monoclinic ZrO₂ [P2₁/c, monoclinic], complex of a nitrogen-for-oxygen substitution and fluorine in an interstitial position (N_{O}–Fᵢ), charge -1, spin 1/2, on the O site with 3 Zr at a mean 2.09 Å, about C1 symmetry, nucleus: Zr with 7 O at 2.05 to 2.29 Å, 4.4 Å from the atom with the most spin by HSE06 (remark: this charge is never the stable one; the isotropic part is numerically unsure by about 3 MHz; the isotropic part lacks core polarization) -> isotropic ⁹¹Zr hyperfine coupling a -5.17 MHz
hafnium zirconium oxide (HfZrO₄) [Pc, monoclinic], complex of a scandium-for-hafnium substitution and a scandium-for-hafnium substitution (Sc_{Hf}–Sc_{Hf}), polar orthorhombic phase, Hf and Zr in alternate (001) planes, charge -1, spin 1/2, about C1 symmetry, nucleus: Zr with 7 O at 2.04 to 2.25 Å, 2.25 Å from the atom with the most spin by PBEsol on HSE06 geometries (remark: this charge is never the stable one; the isotropic part is numerically unsure by about 3 MHz; the isotropic part lacks core polarization) -> isotropic ⁹¹Zr hyperfine coupling a 6.61 MHz